First-principles data

r2SCAN ΔSCF on HSE06 geometries gives a Si atom (bonded to 2 O at 1.65 to 1.69 Å, 1 N at 1.76 Å and 1 C at 1.90 Å; 1.9 Å from the defect's centre; 2.1 Å into the amorphous SiO2 from the interface at the Si face (0001) of 4H-SiC) at an O vacancy (charge +1; spin moment 1 μB; 2.0 Å into the amorphous SiO2 from the interface at the Si face (0001) of 4H-SiC) in a stack of N-incorporated SiO₂ on the polar surfaces of 4H-SiC (remark: atoms' shifts narrowly missed their lab check; one small model of the interface; the mean of any spin-split line; atoms move off their sites; the carrier is trapped on other atoms nearby; the frozen core made Si's shifts 12% too large in test molecules) a Si 2p binding energy shift with respect to the same atom without the defect of -0.46 eV.